First-principles data

ωB97M-V/SMD//B3LYP-D4 with no outer waters gives aqueous [CrO3(OH)]⁻ (tetrahedral, singlet) a partial charge on Cr from IAO population analysis of 1.43 e, a hydroxide ligand IAO charge of -0.44 e, a mean intrinsic atomic orbital (IAO) charge per oxo group of -0.67 e and a partial charge on the most positive H atom from intrinsic atomic orbital analysis of 0.409 e.
ωB97M-V/SMD//B3LYP-D4 with no outer waters predicts that aqueous [CrCl(OH)3(H2O)2]⁻ (octahedral, quartet) has a partial charge on Cr from IAO population analysis of 1.44 e, an IAO atomic charge of the chlorine ligand of -0.74 e, an IAO charge per coordinated OH group (avg.) of -0.64 e, a ⟨q_IAO⟩ of the H₂O ligands of 0.11 e, a partial charge on the most positive H atom from intrinsic atomic orbital analysis of 0.429 e and an electron spin population at the chromium centre of 2.90.
ωB97M-V/SMD//B3LYP-D4 with no outer waters gives [CrO3F]⁻(aq) (singlet tetrahedral complex) a partial charge on Cr from IAO population analysis of 1.47 e, an IAO atomic charge of the fluorine ligand of -0.57 e and a mean intrinsic atomic orbital (IAO) charge per oxo group of -0.63 e.
ωB97M-V/SMD//B3LYP-D4 with no outer waters predicts that the monocation [Cr(C4H4O6)(H2O)4]⁺ in water solution (octahedral, quartet, ligand bound by 1 alcohol O and 1 carboxyl O, protonated at alcohol O and carboxyl O; ligand, in any protonation state: L-tartrate) has a partial charge on Cr from IAO population analysis of 1.53 e, an intrinsic atomic orbital charge on the L-tartrate ligand of -1.19 e, a ⟨q_IAO⟩ of the H₂O ligands of 0.17 e, a partial charge on the most positive H atom from intrinsic atomic orbital analysis of 0.445 e and an electron spin population at the chromium centre of 2.91.
ωB97M-V/SMD//B3LYP-D4 with no outer waters predicts that aqueous [Cr(OH)2(H2O)4]⁺ (octahedral, quartet) has a partial charge on Cr from IAO population analysis of 1.53 e, an IAO charge per coordinated OH group (avg.) of -0.58 e, a ⟨q_IAO⟩ of the H₂O ligands of 0.16 e, a partial charge on the most positive H atom from intrinsic atomic orbital analysis of 0.440 e and an electron spin population at the chromium centre of 2.89.
ωB97M-V/SMD//B3LYP-D4 with no outer waters predicts that aqueous [Cr(NH3)6]³⁺ (octahedral, quartet) has a partial charge on Cr from IAO population analysis of 1.48 e, an average intrinsic atomic orbital (IAO) charge per ammonia ligand of 0.25 e, a partial charge on the most positive H atom from intrinsic atomic orbital analysis of 0.349 e and an electron spin population at the chromium centre of 3.11.
ωB97M-V/SMD//B3LYP-D4 with no outer waters gives [CrOF5]⁻(aq) (singlet state, octahedral geometry) a partial charge on Cr from IAO population analysis of 1.70 e, a mean IAO partial charge on the F ligands of -0.51 e and an IAO partial charge on the oxo oxygen of -0.16 e.